Computed values

Crystal, Space group, Theory, Refractive index at 589 nm for light polarized along a, Refractive index at 589 nm for light polarized along b, RI at 589 nm (along c)
Ba1 Mg1 Sn1, "Pnma, No. 62", r²SCAN shifted to the HSE06 gap, 4.43, 3.64, 4.19